Hf3NbN4 in Pm-3m, Zr substituting for Hf, 8.33% Zr; GGA-PBE; lattice parameter a: 4.519 angstrom; average distance from the dopant site to its 6 nearest neighbors: 2.295 angstrom; relative change in volume per atom: 0.277 %
PdSeS in Pca21, (010) surface, 11.4 Å film; GGA-PBEsol; electron affinity χ: 5.12 eV
(010) ordered AlP<sub>0.25</sub>As<sub>0.75</sub> surface in Cm, #8, t<sub>film</sub> = 4.0 Å; MACE-MPA-0 (machine-learned potential); surface energy γ: 0.64 J/m²
NbMoB<sub>4</sub> (niobium molybdenum boride) in P6/mmm, #191, W dopant on a Nb site, 1-in-4 replacement; GGA-PBEsol; lattice parameter a: 3.060 angstrom; lattice parameter c: 6.504 angstrom; average distance from the dopant site to its 12 nearest neighbors: 2.403 angstrom; relative change in volume per atom: -0.561 %